Calculated properties

When a freestanding (110) thin film (t = 0.67 nm) of rhodium in Fm-3m, no. 225 (5 atomic layers, with 9.8 H atoms/nm² adsorbed in an ordered layer on the top face) is calculated with r²SCAN (remark: magnetic here, unlike the bulk, perhaps spuriously), the relaxed interlayer spacing (layers 1 and 2 from the top) is 1.229 Å, the relaxed interlayer spacing (layers 2 and 3 from the top) is 1.364 Å and the relaxed interlayer spacing (layers 3 and 4 from the top) is 1.412 Å. We ran r²SCAN on a freestanding (101) thin film (t = 0.59 nm) of molybdenum disilicide in I4/mmm, no. 139 (6 atomic layers, both faces Si-terminated and cut 0.99 Å above the next Mo layer, with 7.4 Cl atoms/nm² adsorbed in an ordered layer on the top face) and found that its relaxed interlayer spacing (layers 1 and 2 from the top) is 0.746 Å, its relaxed interlayer spacing (layers 2 and 3 from the top) is 1.012 Å and its relaxed interlayer spacing (layers 3 and 4 from the top) is 0.968 Å. When a freestanding (110) thin film (t = 1.12 nm) of molybdenum in Im-3m, no. 229 (5 atomic layers, with 7.1 N atoms/nm² adsorbed in an ordered layer on the top face) is calculated with r²SCAN, the relaxed interlayer spacing (layers 1 and 2 from the top) is 2.228 Å, the relaxed interlayer spacing (layers 2 and 3 from the top) is 2.242 Å and the relaxed interlayer spacing (layers 3 and 4 from the top) is 2.242 Å. We ran r²SCAN on a freestanding (110) thin film (t = 2.95 nm) of ruthenium aluminide in Pm-3m, no. 221 (14 atomic layers, with 7.9 H atoms/nm² adsorbed in an ordered layer on the top face) and found that its relaxed interlayer spacing (layers 1 and 2 from the top) is 2.115 Å, its relaxed interlayer spacing (layers 2 and 3 from the top) is 2.100 Å and its relaxed interlayer spacing (layers 3 and 4 from the top) is 2.110 Å. When a freestanding (110) thin film (t = 3.03 nm) of scandium trialuminide in Pm-3m, no. 221 (21 atomic layers, both faces Al-terminated) is calculated with r²SCAN, the relaxed interlayer spacing (layers 1 and 2 from the top) is 1.288 Å, the relaxed interlayer spacing (layers 2 and 3 from the top) is 1.516 Å and the relaxed interlayer spacing (layers 3 and 4 from the top) is 1.453 Å. We ran r²SCAN on a freestanding (110) thin film (t = 0.76 nm) of nickel disilicide in Fm-3m, no. 225 (4 atomic layers) and found that its relaxed interlayer spacing (layers 1 and 2 from the top) is 1.887 Å, its relaxed interlayer spacing (layers 2 and 3 from the top) is 1.917 Å and its relaxed interlayer spacing (layers 3 and 4 from the top) is 1.887 Å. When a freestanding (10-10) thin film (t = 0.23 nm) of ruthenium in P63/mmc, no. 194 (2 atomic layers, both faces Ru-terminated and cut 0.78 Å above the next layer) is calculated with r²SCAN (remark: the relaxation wasn't fully converged; magnetic here, unlike the bulk, perhaps spuriously), the relaxed interlayer spacing (layers 1 and 2 from the top) is 0.655 Å. We ran r²SCAN on a freestanding (110) thin film (t = 1.36 nm) of iridium in Fm-3m, no. 225 (10 atomic layers) and found that its relaxed interlayer spacing (layers 1 and 2 from the top) is 1.172 Å, its relaxed interlayer spacing (layers 2 and 3 from the top) is 1.448 Å and its relaxed interlayer spacing (layers 3 and 4 from the top) is 1.350 Å. When a freestanding (110) thin film (t = 0.61 nm) of nickel monoaluminide in Pm-3m, no. 221 (3 atomic layers, with 8.6 F atoms/nm² adsorbed in an ordered layer on the top face) is calculated with r²SCAN, the relaxed interlayer spacing (layers 1 and 2 from the top) is 2.036 Å and the relaxed interlayer spacing (layers 2 and 3 from the top) is 2.026 Å. We ran r²SCAN on a freestanding (11-20) thin film (t = 1.1 nm) of osmium in P63/mmc, no. 194 (8 atomic layers) (remark: the relaxation wasn't fully converged; magnetic here, unlike the bulk, perhaps spuriously) and found that its relaxed interlayer spacing (layers 1 and 2 from the top) is 1.242 Å, its relaxed interlayer spacing (layers 2 and 3 from the top) is 1.378 Å and its relaxed interlayer spacing (layers 3 and 4 from the top) is 1.376 Å. We ran r²SCAN on a freestanding (100) thin film (t = 1.95 nm) of IrAl in Pm-3m, no. 221 (13 atomic layers, both faces Al-terminated) (remark: the relaxation wasn't fully converged; magnetic here, unlike the bulk, perhaps spuriously) and found that its relaxed interlayer spacing (layers 1 and 2 from the top) is 1.480 Å, its relaxed interlayer spacing (layers 2 and 3 from the top) is 1.544 Å and its relaxed interlayer spacing (layers 3 and 4 from the top) is 1.520 Å.